Calculations on the Pt4LiNa3As4S8 (001) surface (#1) (against: InP) with band alignment in G0W0 (on r2SCAN's bands) yield a quasiparticle ionisation energy (IE) from G_0W_0 of 5.70 eV, an electron affinity χ at the G_0W_0 level of 3.11 eV, a G0W0 conduction band offset relative to InP for the most stable surface of 1.43 eV, a VBO for holes coming from InP (G₀W₀, most stable face) of -0.29 eV and a G0W0 limiting barrier height from InP of -0.29 eV.
With band alignment in G0W0 (on r2SCAN's bands), we obtain for the (001) facet of rubidium magnesium zinc arsenide (Rb3Mg2ZnAs3) (#59) a quasiparticle ionisation energy (IE) from G_0W_0 of 2.27 eV and an electron affinity χ at the G_0W_0 level of 0.32 eV.
Calculations on the (100) facet of sodium praseodymium telluride (NaPrTe2) (#141) with band alignment in G0W0 (on r2SCAN's bands) (remark: 4f levels left out) yield a quasiparticle ionisation energy (IE) from G_0W_0 of 5.70 eV and a G0W0 electron affinity of the most stable surface of 3.49 eV.
Calculations on the (001) facet of zirconium molybdenum oxide (ZrMo2O8) (#5) with band alignment in G0W0 (on r2SCAN's bands) yield a quasiparticle ionisation energy (IE) from G_0W_0 of 9.69 eV and a G0W0 electron affinity of the most stable surface of 6.44 eV.
Calculations on the (101) facet of francium cesium sulfide (FrCsS) (#129) with band alignment in G0W0 (on r2SCAN's bands) yield a quasiparticle ionisation energy (IE) from G_0W_0 of 3.89 eV.
With band alignment in G0W0 (on r2SCAN's bands), we obtain for the hexagonal GeSb4Te7 (0001) surface (#164) a quasiparticle ionisation energy (IE) from G_0W_0 of 5.12 eV and a G0W0 electron affinity of the most stable surface of 4.54 eV.
Calculations on the WNb5Li6OF35 (001) surface (#1) with band alignment in G0W0 (on r2SCAN's bands) yield a quasiparticle ionisation energy (IE) from G_0W_0 of 12.25 eV and a G0W0 electron affinity of the most stable surface of 4.08 eV.
With band alignment in G0W0 (on r2SCAN's bands), we obtain for the Pt2Br3F5 (010) surface (#13) a quasiparticle ionisation energy (IE) from G_0W_0 of 9.27 eV and a G0W0 electron affinity of the most stable surface of 6.44 eV.
Calculations on the (010) facet of barium titanium nitride (BaTiN2) (#61) with band alignment in G0W0 (on r2SCAN's bands) yield a quasiparticle ionisation energy (IE) from G_0W_0 of 2.53 eV and an electron affinity χ at the G_0W_0 level of -0.24 eV.
Calculations on the (010) surface of Tl4Al2SiTe2S5 (P-1) with band alignment in G0W0 (on r2SCAN's bands) yield a quasiparticle ionisation energy (IE) from G_0W_0 of 5.09 eV and a G0W0 electron affinity of the most stable surface of 3.04 eV.
Calculations on the (010) facet of lanthanum gallium nitride (La2GaN3) (#15) with band alignment in G0W0 (on r2SCAN's bands) (remark: about 1.5 eV more on a face of like energy) yield a quasiparticle ionisation energy (IE) from G_0W_0 of 3.04 eV and a G0W0 electron affinity of the most stable surface of 0.37 eV.
With band alignment in G0W0 (on r2SCAN's bands), we obtain for the HgAs2O6 (10-12) surface (#162) a quasiparticle ionisation energy (IE) from G_0W_0 of 8.99 eV and an electron affinity χ at the G_0W_0 level of 5.87 eV.